{"formula": "interstitial O near the a-SiO2/a-InGaZnO4 interface in structure model 2", "case": "within the a-InGaZnO4 film, 4.0 Å away from interface no. 2, (2 In, 1 Zn)-coordinated at net charge +2, (2 In, 1 Zn)-coordinated at net charge -2", "xc": "r2SCAN meta-GGA", "remark": "one site in one model; the defect moves or rebonds away from this site; not converged with the cell's size; its depth differs with its charge; the same calculation in HSE06 missed its lab check", "effective U for charge state 0 [eV]": 1.20, "effective U for charge state -1 [eV]": -0.99}